DFT results

When a surface Hf atom (bonded to 6 O, and to S of the adsorbate; 2.0 Å below the adsorbate-free surface's top heavy atom; one of 2 alike) beside the adsorbed product of the step OH* + EtSH → SEt* + H2O on hydroxylated monoclinic HfO₂(1̄11) surface (2.3 terminal OH/nm², 2.3 bridging OH/nm²) (areal coverage of 0.76 per square nanometer) is calculated with r²SCAN ΔSCF on r²SCAN+rVV10 geometries (remark: its lab check passed, but had no case like this; the product may have lower forms; less sure for a transition metal in a compound), the Hf 4f7/2 chemical shift referenced to the substrate's own Hf 4f7/2 line is -0.03 eV, the Hf 4f7/2 initial-state shift vs. the substrate line is 0.04 eV and the final-state (screening) contribution to the Hf 4f7/2 binding energy shift from the substrate line is -0.07 eV.